| formula | symmetry | functional | splitting of the top two valence bands [eV] |
|---|---|---|---|
| C8H10BLiO10 | P-1, triclinic | r2SCAN+rVV10 | 0.00 |
| CaNaK2Cl5 | Cmc21, orthorhombic | r2SCAN+rVV10 | 0.00 |
| LiFrTe | P4/nmm, tetragonal | r2SCAN+rVV10 | 0.00 |
| InBi2O4Cl | P4/mmm, tetragonal | DFT-r2SCAN | 0.83 |
| CdCu2SiTe2Se2 | Fmm2, orthorhombic | r2SCAN+rVV10 | 0.05 |
| Sr6ScAlB6O18 | R-3, rhombohedral | DFT-r2SCAN | 0.00 |
| Sr4Sb2S | Cmce | r2SCAN+rVV10 | 0.04 |
| LiPSe2 | Cc, monoclinic | DFT-r2SCAN | 0.21 |
| AlTbTeO6 | P312, trigonal | DFT-r2SCAN | 0.11 |
| Ta2Cs4S11 | Pca21, orthorhombic | r2SCAN+rVV10 | 0.00 |
| ScKRb2I6 | Fm-3m, cubic | r2SCAN+rVV10 | 0.00 |
| LiPbSeI | R3m | r2SCAN+rVV10 | 0.99 |
| C15H12O2S | P-1, triclinic | r2SCAN+rVV10 | 0.06 |
| Rb2Na2SiO4 | Pbca | DFT-r2SCAN | 0.00 |
| NaFrPo | P4/nmm, tetragonal | r2SCAN+rVV10 | 0.00 |
| ZnCd4S5 | R3m, rhombohedral | DFT-r2SCAN | 0.00 |
| C22H20N6NiS4 | P-1 | r2SCAN+rVV10 | 0.86 |
| FrYB4H16 | I41/a, tetragonal | DFT-r2SCAN | 0.00 |
| TiP2O6F2 | P-3m1 | r2SCAN+rVV10 | 0.41 |
| HCl phase III | - | r2SCAN+rVV10 | 0.28 |
| CsLiSO3·2H2O | Cm, monoclinic | DFT-r2SCAN | 0.87 |
| C18H30N4O8S2 | P-1, triclinic | r2SCAN+rVV10 | 0.07 |
| Fr2In2As2O | C2/m | r2SCAN+rVV10 | 0.00 |
| InMgTlCl6 | P-31c, trigonal | r2SCAN+rVV10 | 0.54 |